- wurtzite AlN with Mg on 8.33% of the cation sites and Hf on 8.33% of the cation sites, (0001) film at +3% biaxial strain, one quasi-random Al40Mg4Hf4N48 cell, uniform polarization reversal through the layered hexagonal structure: r²SCAN+rVV10 volume per cation site (at the transition state) 19.97 Å³, c/a ratio (at the transition state) 1.324, calculated band gap (at the transition state) 2.43 eV